Simulation summary

r2SCAN run on ZnTe (F-43m) with N on 1.56% of the Te sites (2.8×10²⁰ cm⁻³), periodic array of neutral dopants, at the undoped r2SCAN+rVV10 lattice (remark: not checked against measurements) finished: mean normal strain (εxx + εyy + εzz)/3 on freeing the cell = -0.429 %, dopant-induced linear strain normalized to dopant density = -15.42 Å³, calculated change in Eg due only to the lattice strain from the dopants = 0.066 eV
r2SCAN+rVV10 run on low-cristobalite SiO2(101) with 4.9 single silanol groups per square nanometre, reaction O-H* + VO(OiPr)3 → O-V(OH)(OiPr)3* (addition across a double bond), 1.63 nm² cell finished: TS distance between the H and O atoms that become bonded = 1.14 Å, TS distance between the V and O atoms that become bonded = 2.31 Å, d(O–H) at the TS (bond cleaved) = 1.28 Å, lower bound on the size of the imaginary frequency along the reaction coordinate at the TS = 797 cm^-1